{"compound": "O7SrV2Zn", "space_group": "P2_1/c, #14", "method": "DFT-r2SCAN", "magnetization M [μ_B/atom]": 0.00}
{"compound": "CePd3Al5", "space_group": "Cmcm", "method": "DFT-r2SCAN", "remark": "the magnetic order is undecided", "magnetization M [μ_B/atom]": 0.13}
{"compound": "Cl6CoRe", "space_group": "P312, #149", "method": "r2SCAN+U+rVV10", "magnetization M [μ_B/atom]": 0.00}
{"compound": "MgRuBr4", "space_group": "Fdd2", "method": "r2SCAN+rVV10", "magnetization M [μ_B/atom]": 0.00}
{"compound": "Cl5HMo2O", "space_group": "Pm, #6", "method": "r2SCAN+rVV10", "magnetization M [μ_B/atom]": 0.00}
{"compound": "cobalt aluminum oxide (CoAl2O4)", "space_group": "Fd-3m, #227", "method": "DFT-r2SCAN", "magnetization M [μ_B/atom]": 0.00}
{"compound": "MgAl7P7Te", "space_group": "Pmc21", "method": "DFT-r2SCAN", "magnetization M [μ_B/atom]": 0.00}
{"compound": "K3O3SV", "space_group": "P2_1/m, #11", "method": "DFT-r2SCAN", "magnetization M [μ_B/atom]": 0.00}
{"compound": "IrLaOSb", "space_group": "P4/nmm, #129", "method": "DFT-r2SCAN", "magnetization M [μ_B/atom]": 0.00}
{"compound": "AlH2O4Rh", "space_group": "Pm, #6", "method": "r2SCAN+rVV10", "magnetization M [μ_B/atom]": 0.00}
{"compound": "As4Ge2MnZn", "space_group": "P222_1, #17", "method": "DFT-r2SCAN", "magnetization M [μ_B/atom]": 0.00}
{"compound": "Co11CuFe4", "space_group": "P-43m, #215", "method": "DFT-r2SCAN", "magnetization M [μ_B/atom]": 2.03}
{"compound": "AgMgF3", "space_group": "R-3c", "method": "DFT-HSE06", "magnetization M [μ_B/atom]": 0.00}
{"compound": "B2HoRu3", "space_group": "P6/mmm, #191", "method": "DFT-PBE", "remark": "4f moments left out", "magnetization M [μ_B/atom]": 0.00}
{"compound": "Cl6Li2Tc", "space_group": "Cmmm, #65", "method": "r2SCAN+rVV10", "magnetization M [μ_B/atom]": 0.33}
{"compound": "HfO6Sn2", "space_group": "P2, #3", "method": "DFT-r2SCAN", "magnetization M [μ_B/atom]": 0.00}